Calculated properties

According to r²SCAN, tetragonal SiO2 (I-42d, tetragonal) has a band edge's slope at 300 K (valence edge at a fixed lattice) of 0.70 meV/K, a band edge's zero point shift (valence edge at a fixed lattice) of 500 meV and a band edge's shift at 300 K (valence edge at a fixed lattice) of 632 meV.

At the r²SCAN level, rhombohedral Ge4Te3Se (R3m, rhombohedral) shows a band edge's slope at 300 K (valence edge at a fixed lattice) of -0.03 meV/K, a band edge's zero point shift (valence edge at a fixed lattice) of 2 meV and a band edge's shift at 300 K (valence edge at a fixed lattice) of -6 meV.

At the r²SCAN level, InGeS3 (P-31m) shows a band edge's slope at 300 K (conduction edge at a fixed lattice) of -0.28 meV/K, a band edge's zero point shift (conduction edge at a fixed lattice) of -55 meV and a band edge's shift at 300 K (conduction edge at a fixed lattice) of -111 meV.

At the r²SCAN level, monoclinic Ag2CdSiTeS3 (Cm, monoclinic) shows a band edge's slope at 300 K (valence edge at a fixed lattice) of 0.15 meV/K, a band edge's zero point shift (valence edge at a fixed lattice) of 40 meV and a band edge's shift at 300 K (valence edge at a fixed lattice) of 68 meV.

At the r²SCAN level, monoclinic IrSb2 (P21/c, monoclinic) shows a band edge's slope at 300 K (conduction edge at a fixed lattice) of -0.33 meV/K, a band edge's zero point shift (conduction edge at a fixed lattice) of -37 meV and a band edge's shift at 300 K (conduction edge at a fixed lattice) of -113 meV.

At the r²SCAN level, triclinic Ga3AlO6 (P-1, triclinic) shows a band edge's slope at 300 K (valence edge at a fixed lattice) of 0.39 meV/K, a band edge's zero point shift (valence edge at a fixed lattice) of 355 meV and a band edge's shift at 300 K (valence edge at a fixed lattice) of 413 meV.

At the r²SCAN level, HfTi3O8 (P-1) shows a band edge's slope at 300 K (conduction edge at a fixed lattice) of -0.20 meV/K, a band edge's zero point shift (conduction edge at a fixed lattice) of -297 meV and a band edge's shift at 300 K (conduction edge at a fixed lattice) of -331 meV.

At the r²SCAN level, cubic Ga7AlAs8 (F-43m, cubic) shows a band edge's slope at 300 K (conduction edge at a fixed lattice) of -0.11 meV/K, a band edge's zero point shift (conduction edge at a fixed lattice) of -15 meV and a band edge's shift at 300 K (conduction edge at a fixed lattice) of -40 meV.

At the r²SCAN level, monoclinic ZrO2 (P21/c, monoclinic) shows a band edge's slope at 300 K (valence edge at a fixed lattice) of 0.33 meV/K, a band edge's zero point shift (valence edge at a fixed lattice) of 269 meV and a band edge's shift at 300 K (valence edge at a fixed lattice) of 320 meV.

According to r²SCAN, trigonal Mo2SeS3 (P3m1, trigonal) has a band edge's slope at 300 K (valence edge at a fixed lattice) of 0.00 meV/K, a band edge's zero point shift (valence edge at a fixed lattice) of 3 meV and a band edge's shift at 300 K (valence edge at a fixed lattice) of 3 meV.

According to r²SCAN, tetragonal Ga4GeSb2Se (I-42m, tetragonal) has a band edge's slope at 300 K (valence edge at a fixed lattice) of 0.14 meV/K, a band edge's zero point shift (valence edge at a fixed lattice) of 17 meV and a band edge's shift at 300 K (valence edge at a fixed lattice) of 48 meV.

According to r²SCAN, HfZr3O8 (P1) has a band edge's slope at 300 K (valence edge at a fixed lattice) of 0.36 meV/K, a band edge's zero point shift (valence edge at a fixed lattice) of 259 meV and a band edge's shift at 300 K (valence edge at a fixed lattice) of 313 meV.

According to r²SCAN, orthorhombic Sc2TiO5 (Cmc21, orthorhombic) has a band edge's slope at 300 K (valence edge at a fixed lattice) of 0.25 meV/K, a band edge's zero point shift (valence edge at a fixed lattice) of 271 meV and a band edge's shift at 300 K (valence edge at a fixed lattice) of 306 meV.

At the r²SCAN level, monoclinic CuInTeS (Cc, monoclinic) shows a band edge's slope at 300 K (valence edge at a fixed lattice) of 0.01 meV/K, a band edge's zero point shift (valence edge at a fixed lattice) of 11 meV and a band edge's shift at 300 K (valence edge at a fixed lattice) of 10 meV.

According to r²SCAN, monoclinic Cu2SiS3 has a band edge's slope at 300 K (valence edge at a fixed lattice) of -0.02 meV/K, a band edge's zero point shift (valence edge at a fixed lattice) of 24 meV and a band edge's shift at 300 K (valence edge at a fixed lattice) of 14 meV.

According to r²SCAN, orthorhombic TcP3 (Pnma, orthorhombic) has a band edge's slope at 300 K (valence edge at a fixed lattice) of 0.05 meV/K, a band edge's zero point shift (valence edge at a fixed lattice) of 16 meV and a band edge's shift at 300 K (valence edge at a fixed lattice) of 25 meV.